DFT results

## trigonal Ni$_{13}$ZnGe$_{8}$ (P3$_{1}$21, #152)
r2SCAN meta-GGA results
electrons per atom (filled shells, Ge 4p): 3.1
band centre from the Fermi level (filled shells, Ge 4p): -4.65 eV

## tetragonal Ni$_{2}$Sb (P4/nmm, #129)
r2SCAN meta-GGA results
theoretical band gap: 0.00 eV

## Y2Co2In (Immm)
r2SCAN meta-GGA results
volume: 20.6 Å³/atom

## tetragonal Nb$_{6}$VFe (I4/mmm, #139)
r2SCAN meta-GGA results
formation energy: 0.05 eV/atom

## orthorhombic RbMgInO$_{3}$ (Cmcm, #63)
r2SCAN meta-GGA results
electron effective mass: 0.33 m_e

## tetragonal Zr$_{4}$Au$_{3}$ (I4/mmm, #139)
r2SCAN meta-GGA results
formation energy: -0.52 eV/atom

## orthorhombic NiAgIn$_{2}$ (Imm2, #44)
r2SCAN meta-GGA results
nearest neighbours (Ni–In): 2.62 Å
nearest neighbours (Ni–Ag): 2.75 Å

## rhombohedral La$_{2}$Ir$_{5}$B$_{2}$ (R$\bar{3}$m, #166)
r2SCAN meta-GGA results
colour CIELAB (L*): 78
colour CIELAB (a*): 1
colour CIELAB (b*): 2
colour CIELAB (C*): 2

## 3R-tantalum carbosulfide
r2SCAN+rVV10 results
resistivity times mean free path along worst axis: 127 ×10⁻¹⁶ Ω m²

## hexagonal Ti$_{4}$InC$_{2}$Bi (P$\bar{6}$m2, #187)
r2SCAN meta-GGA results
remark: metallic, and in good metals electrons carry most of the heat
bulk over shear modulus: 1.58
longitudinal sound speed: 5.75 km/s
transverse sound speed: 3.36 km/s
mean sound speed: 3.73 km/s
Debye temperature: 446 K
minimum lattice thermal conductivity: 1.1 W/(m K)

## RbLiSO3·2H2O (Cm)
r2SCAN meta-GGA results
quadrupole coupling size (Li): 0.055 MHz
highest NQR line (Li): 0.028 MHz
field gradient Vzz (S): -19.9 ×10²¹ V/m²
field gradient's asymmetry (S): 0.01
quadrupole coupling size (S): 33.4 MHz
highest NQR line (S): 16.7 MHz

## monoclinic K$_{2}$Tl$_{2}$IrO$_{6}$ (C2/m, #12)
r2SCAN meta-GGA results
magnetisation: 0.065 T
spin polarisation at Fermi level: -100 %

## orthorhombic MgIr$_{6}$Al$_{5}$ (Immm, #71)
r2SCAN meta-GGA results
interband ε2 (3 eV): 12
interband ε2 (5 eV): 7.6

## orthorhombic V$_{2}$CoNi$_{5}$ (Pbam, #55)
r2SCAN meta-GGA results
site moments (V): 0.97 μB
site moments (Co): -1.25 μB

## tetragonal YMn₂B₂ (#139)
r2SCAN meta-GGA results
shear modulus: 107 GPa
Young's modulus: 248 GPa
Poisson ratio: 0.16
density: 5.88 g/cm³
hydrostatic bulk modulus: 122 GPa
universal anisotropy index: 0.63

## monoclinic MgIn$_{4}$Ga (C2/m, #12)
r2SCAN meta-GGA results
electrons per atom (filled shells, In 5s): 1.3
band centre from the Fermi level (filled shells, In 5s): -4.79 eV
electrons per atom (filled shells, In 5p): 1.9
band centre from the Fermi level (filled shells, In 5p): -3.65 eV
electrons per atom (filled shells, Ga 4s): 1.4
band centre from the Fermi level (filled shells, Ga 4s): -5.05 eV

## trigonal BaYPuO$_{6}$ (P$\bar{3}$1c, #163)
r2SCAN meta-GGA results
magnetisation: 0.074 T

## Rb3ZnCl5 (I4/mcm)
r2SCAN+rVV10 results
electron mass (in the ab plane): 0.47 m_e
electron mass (along c): 0.43 m_e

## tetragonal Mg$_{4}$PdGa$_{3}$ (P4/mmm, #123)
r2SCAN meta-GGA results
elastic constant (C11): 111 GPa
elastic constant (C12): 24.2 GPa
elastic constant (C13): 62.3 GPa
elastic constant (C33): 64.6 GPa
elastic constant (C44): 42.7 GPa
elastic constant (C66): 2.5 GPa

## orthorhombic Sr$_{4}$SbNTe (Cmcm, #63)
r2SCAN+rVV10 results
electron effective mass: 0.33 m_e

## monoclinic Tl$_{3}$DyBi$_{2}$Se$_{6}$ (C2/m, #12)
r2SCAN+rVV10 results
distance to the next valence band: 0.76 eV

## Mg4PdZn (I422)
r2SCAN meta-GGA results
interband ε2 (0.5 eV): 104
interband ε2 (0.75 eV): 55
interband ε2 (1 eV): 41
interband ε2 (1.25 eV): 37
interband ε2 (1.5 eV): 29
interband ε2 (2 eV): 12

## monoclinic Sr$_{2}$PtZn$_{2}$ (C2/m, #12)
r2SCAN meta-GGA results
reflectance (450 nm): 47 %
reflectance (550 nm): 55 %
reflectance (633 nm): 58 %
reflectance (650 nm): 59 %

## hexagonal LuAgSn (P$\bar{6}$2m, #189)
r2SCAN meta-GGA results
unscreened plasma energy of free electrons: 1.85 eV
least unscreened plasma energy over polarisations: 1.51 eV
lowest plasmon: 13.72 eV
sunlight absorbed by an opaque piece: 49 %
daylight through a 10 nm film: 20 %
width of hyperbolic range: 0.00 eV